Simulation summary

At the rev-vdW-DF2//r2SCAN+rVV10 level, SiCl4 on low-cristobalite SiO2(101) with OSiMe3 and OH densities of 2.4 and 2.4 per nm², respectively (molecularly adsorbed at 0.61 per nm²) (remark: not checked against measurements; distant slab atoms move, so it may depend on the cell's size; one of several forms of this termination) shows an adsorption energy (negative if bound) of -0.34 eV.

According to ωB97M-V//r2SCAN+rVV10, butanal adsorbed on Si(100)-(2×1), with one OH and one H on each dimer, and every OH on the same side of the row (molecularly adsorbed at 0.85 per nm²) (remark: not checked against measurements; at best metastable, as a reacted form is lower in r2SCAN+rVV10) has an adsorption energy (negative if bound) of -0.68 eV.